{"formula": "RbMn4AsSe3", "sg": "Cm, monoclinic", "xc": "r²SCAN+rVV10", "heat of formation [eV/atom]": -0.83}
{"formula": "delta-CsPbI3", "xc": "r²SCAN+rVV10", "net spin moment [Bohr magnetons per atom]": 0.00}
{"formula": "CeIr3B2", "sg": "P6/mmm, hexagonal", "xc": "r2SCAN meta-GGA", "D_calc [g/cm^3]": 15.04, "atomization energy per atom [eV/atom]": 7.04, "total density of states (TDOS) at EF [per eV per atom]": 0.37}
{"formula": "NaTe3", "sg": "P-3c1, trigonal", "xc": "r2SCAN meta-GGA", "atomic volume [Å^3/atom]": 33.1}